| Formula | System | Theory | Wiberg bond order from Ti to the ligand's alcohol O | Ti–O(carboxyl) Wiberg bond index | Smallest Ti–O(hydroxide) Wiberg bond index (WBI) | Largest Ti–O(hydroxo) Wiberg bond index |
|---|---|---|---|---|---|---|
| aqueous [Ti(C6H5O7)(OH)3]²⁻ ion | distorted octahedral, singlet, ligand bound by 1 alcohol O and 2 carboxyl O, protonated at carboxyl O; ligand, in any protonation state: citrate | ωB97M-V/SMD//B3LYP-D4 with no outer waters | 0.57 | 0.35 | 0.85 | 0.89 |